crystal  symmetry  case  functional  remark  substitution energy [eV]
gallium aluminum phosphide GaAl5P6  P31m  Ge_P center (site 2 of 3), sublattice concentration 1/18  r2SCAN+D3(BJ)-ATM  -  2.78
MgHgTe2  P3m1  Li substituting for Mg, 1 in 9  r²SCAN  -  0.82
Cd3Hg3S2Te4  Pm  Se_Te center (site 2 of 4), sublattice concentration 1/8  vdW-DF3-opt2  -  -0.24
Ca4BiTe2Br  I4/mmm  Sb_Te center, sublattice concentration 1/10  LDA  -  2.00
HgZn3Te4  R3m  Br substituting for Te (site 4 of 4), 1 in 16  r²SCAN  -  0.83
CaAlSi  I41md  Ge substituting for Si, 1 in 10  optB88-vdW  doubtful: it includes the strain energy of another functional's geometry  -0.17
Ti2AlC MAX phase  P63/mmc  Sc_Ti center, sublattice concentration 1/16  HSE  doubtful: it includes the strain energy of another functional's geometry  0.83
L21 TaCo2Al  -  Zn_Co center, sublattice concentration 1/16  PET-OMat-S (machine-learned potential)  -  1.53
HfZr6C2N5  Imm2  O_C center (next to 2 Hf and 4 Zr), sublattice concentration 1/4  AM05  doubtful: it includes the strain energy of another functional's geometry  -3.21
intermetallic ScRhCu2  P4/mmm  Ru_Rh center, sublattice concentration 1/8  r2SCAN+rVV10  -  0.86
In4Ga2Te3Se3  P3m1  P_Te center (site 3 of 3), sublattice concentration 1/9  SOGGA  doubtful: it includes the strain energy of another functional's geometry  1.07
intermetallic Sr2CaAg2Al7  C2/m  Cd_Al center (6-fold site), sublattice concentration 1/21  r²SCAN  -  0.17
SC16 gallium arsenide  -  Se_As center, sublattice concentration 1/16  r²SCAN  -  0.18
vanadium selenide V2Se3  P21/m  P_Se center (3-fold site), sublattice concentration 1/18  r²SCAN  -  0.90
intermetallic Co2Al5  P63/mmc  Ru_Al center (next to 6 Al and 6 Co), sublattice concentration 1/20  r2SCAN+rVV10  -  1.10
pentamolybdenum trisilicide  C2/c  Zr_Mo center (6-fold site), sublattice concentration 1/20  r2SCAN+SOC  doubtful: it includes the strain energy of another functional's geometry  0.14